{"compound": "CH* adlayer on ε-TaN(10-11) (N termination)", "system": "surface cell area 1.12 nm²", "method": "RPBE//rev-vdW-DF2", "remark": "not checked against measurements", "average formation energy per adsorbate at a coverage of 0.9 nm⁻², relative to gas-phase CH4 and H2 [eV]": 0.55, "average formation energy per adsorbate at a coverage of 3.6 nm⁻², relative to gas-phase CH4 and H2 [eV]": 0.60, "average formation energy per adsorbate at a coverage of 4.5 nm⁻², relative to gas-phase CH4 and H2 [eV]": 1.01, "average formation energy per adsorbate at a coverage of 5.4 nm⁻², relative to gas-phase CH4 and H2 [eV]": 1.35, "average formation energy per adsorbate at a coverage of 7.1 nm⁻², relative to gas-phase CH4 and H2 [eV]": 1.74, "average formation energy per adsorbate at a coverage of 8.9 nm⁻², relative to gas-phase CH4 and H2 [eV]": 2.00}
{"compound": "F adlayer on the Mo(111) surface", "system": "surface cell area 1.2 nm²", "method": "rev-vdW-DF2", "remark": "the surface itself rearranges", "ΔEf per adsorbate at 17.5 nm^-2 vs. F2(g), mean [eV]": -3.54, "ΔEf per adsorbate at 20.0 nm^-2 vs. F2(g), mean [eV]": -3.46}
{"compound": "an adlayer of NH on Si-terminated PtSi(011) (axes b < a < c)", "system": "1.58 nm² cell", "method": "r²SCAN+rVV10//rev-vdW-DF2", "remark": "not checked against measurements; the surface itself rearranges; lies above a mixture of thinner and denser layers in rev-vdW-DF2; may be far too high, as forms that rebuild the surface were set aside", "average formation energy per adsorbate at a coverage of 2.5 nm⁻², relative to gas-phase NH3 and H2 [eV]": 0.34}
{"compound": "Si-terminated TiSi(210) (lattice parameters b < c < a) covered with atomic fluorine", "system": "surface cell area 0.97 nm²", "method": "optB88-vdW//rev-vdW-DF2", "remark": "not checked against measurements; the surface itself rearranges", "ΔEf per adsorbate at 16.4 nm^-2 vs. F2(g), mean [eV]": -3.82}
{"compound": "adsorbed CH2CHCH2 on Si-terminated IrSi(011), with lattice axes ordered b < a < c", "system": "surface cell area 1.57 nm²", "method": "rev-vdW-DF2", "remark": "not checked against measurements", "average formation energy per adsorbate at a coverage of 0.6 nm⁻², relative to gas-phase CH4 and H2 [eV]": 1.86}
{"compound": "Al-terminated γ-TiAl(110) bearing a CH3CH(CH3)O adlayer", "system": "surface cell area 1.37 nm²", "method": "r²SCAN+rVV10//rev-vdW-DF2", "remark": "not checked against measurements; the slab's lower magnetic state isn't used", "mean energy of formation per adspecies at a surface density of 0.7 nm⁻², relative to CH4(g), H2O(g) and H2(g) [eV]": 0.83, "mean energy of formation per adspecies at a surface density of 1.5 nm⁻², relative to CH4(g), H2O(g) and H2(g) [eV]": 0.85, "mean energy of formation per adspecies at a surface density of 2.2 nm⁻², relative to CH4(g), H2O(g) and H2(g) [eV]": 0.86, "mean energy of formation per adspecies at a surface density of 2.9 nm⁻², relative to CH4(g), H2O(g) and H2(g) [eV]": 0.90, "mean energy of formation per adspecies at a surface density of 3.7 nm⁻², relative to CH4(g), H2O(g) and H2(g) [eV]": 0.88, "mean energy of formation per adspecies at a surface density of 4.4 nm⁻², relative to CH4(g), H2O(g) and H2(g) [eV]": 0.88}
{"compound": "BH adlayer on the Rh(211) surface", "system": "surface cell area 1.07 nm²", "method": "optB88-vdW//rev-vdW-DF2", "average formation energy per adsorbate at a coverage of 0.9 nm⁻², relative to gas-phase BH3 and H2 [eV]": -2.13, "average formation energy per adsorbate at a coverage of 3.7 nm⁻², relative to gas-phase BH3 and H2 [eV]": -2.08, "average formation energy per adsorbate at a coverage of 5.6 nm⁻², relative to gas-phase BH3 and H2 [eV]": -2.04, "average formation energy per adsorbate at a coverage of 11.2 nm⁻², relative to gas-phase BH3 and H2 [eV]": -1.87, "average formation energy per adsorbate at a coverage of 16.9 nm⁻², relative to gas-phase BH3 and H2 [eV]": -1.70, "average formation energy per adsorbate at a coverage of 18.7 nm⁻², relative to gas-phase BH3 and H2 [eV]": -1.61}
{"compound": "CH on Al-terminated theta-CuAl2(001)", "system": "surface cell area 1.46 nm²", "method": "rev-vdW-DF2", "remark": "not checked against measurements", "average formation energy per adsorbate at a coverage of 0.7 nm⁻², relative to gas-phase CH4 and H2 [eV]": 0.74}
{"compound": "adlayer of dmpd on Ru(10-11)", "system": "1.59 nm² cell, dmpd: 2,4-dimethylpentadienyl", "method": "rev-vdW-DF2", "remark": "not checked against measurements", "average formation energy per adsorbate at a coverage of 0.6 nm⁻², relative to gas-phase CH4 and H2 [eV]": 3.64, "average formation energy per adsorbate at a coverage of 1.3 nm⁻², relative to gas-phase CH4 and H2 [eV]": 3.73, "average formation energy per adsorbate at a coverage of 1.9 nm⁻², relative to gas-phase CH4 and H2 [eV]": 3.90, "average formation energy per adsorbate at a coverage of 2.5 nm⁻², relative to gas-phase CH4 and H2 [eV]": 4.22}
{"compound": "an adlayer of NiCp on Si-terminated NiSi2(111)", "system": "1.15 nm² cell", "method": "RPBE//rev-vdW-DF2", "remark": "not checked against measurements; lies above a mixture of thinner and denser layers in rev-vdW-DF2", "mean formation energy per adsorbate at 4.3 per nm², against Ni(s), CH4(g) and H2(g) [eV]": 7.16}
{"compound": "layer of Mo adatoms on the Si-terminated (10-11) surface of hexagonal MoSi2", "system": "surface cell area 1.07 nm²", "method": "r²SCAN+rVV10//rev-vdW-DF2", "remark": "not checked against measurements; lies above a mixture of thinner and denser layers in rev-vdW-DF2", "mean formation energy per adsorbate under Mo-rich conditions (μ_Mo of the bulk solid) at 16.9 nm⁻² [eV]": 0.68, "mean formation energy per adsorbate under Mo-rich conditions (μ_Mo of the bulk solid) at 17.8 nm⁻² [eV]": 0.68}
{"compound": "(CH3)3CN/Mo3Si(110) adlayer system with Si termination", "system": "surface cell area 2.03 nm²", "method": "rev-vdW-DF2", "remark": "not checked against measurements", "mean energy of formation per adspecies at a surface density of 3.4 nm⁻², relative to CH4(g), NH3(g) and H2(g) [eV]": 2.16, "mean energy of formation per adspecies at a surface density of 3.9 nm⁻², relative to CH4(g), NH3(g) and H2(g) [eV]": 2.41}
{"compound": "an adlayer of acac on Ni-terminated δ-Ni2Si(100) (axes b < a < c)", "system": "1.05 nm² cell, acac: acetylacetonate", "method": "r²SCAN+rVV10//rev-vdW-DF2", "remark": "not checked against measurements", "mean energy of formation per adspecies at a surface density of 1.0 nm⁻², relative to CH4(g), H2O(g) and H2(g) [eV]": 4.49, "mean energy of formation per adspecies at a surface density of 1.9 nm⁻², relative to CH4(g), H2O(g) and H2(g) [eV]": 4.40, "mean energy of formation per adspecies at a surface density of 2.9 nm⁻², relative to CH4(g), H2O(g) and H2(g) [eV]": 4.74, "mean energy of formation per adspecies at a surface density of 3.8 nm⁻², relative to CH4(g), H2O(g) and H2(g) [eV]": 4.95}
{"compound": "layer of CH3O adsorbed on the silicon/titanium-terminated (131) face of TiSi2 in the C54 structure (indexed with a < b < c)", "system": "surface cell area 1.11 nm²", "method": "optB88-vdW//rev-vdW-DF2", "remark": "not checked against measurements; the surface itself rearranges; at best metastable in rev-vdW-DF2; may be far too high, as forms that rebuild the surface were set aside", "mean energy of formation per adspecies at a surface density of 12.7 nm⁻², relative to CH4(g), H2O(g) and H2(g) [eV]": 0.57, "mean energy of formation per adspecies at a surface density of 13.6 nm⁻², relative to CH4(g), H2O(g) and H2(g) [eV]": 0.79}
{"compound": "atomic O adlayer on Co/Si-terminated CoSi2(110)", "system": "surface cell area 1.21 nm²", "method": "r²SCAN+rVV10//rev-vdW-DF2", "remark": "not checked against measurements; the surface itself rearranges; lies above a mixture of thinner and denser layers in rev-vdW-DF2; may be far too high, as forms that rebuild the surface were set aside", "ΔEf per adsorbate at 14.8 nm^-2 vs. O2(g), mean [eV]": -3.66}
{"compound": "SiH3 overlayer on ScSi(010) (mixed Sc/Si termination, c < a < b)", "system": "surface cell area 1.16 nm²", "method": "RPBE//rev-vdW-DF2", "remark": "not checked against measurements", "average formation energy per adsorbate at a coverage of 0.9 nm⁻², relative to gas-phase SiH4 and H2 [eV]": -0.64, "average formation energy per adsorbate at a coverage of 1.7 nm⁻², relative to gas-phase SiH4 and H2 [eV]": -0.47, "average formation energy per adsorbate at a coverage of 2.6 nm⁻², relative to gas-phase SiH4 and H2 [eV]": -0.43, "average formation energy per adsorbate at a coverage of 3.4 nm⁻², relative to gas-phase SiH4 and H2 [eV]": -0.45, "average formation energy per adsorbate at a coverage of 4.3 nm⁻², relative to gas-phase SiH4 and H2 [eV]": -0.38, "average formation energy per adsorbate at a coverage of 5.2 nm⁻², relative to gas-phase SiH4 and H2 [eV]": -0.29}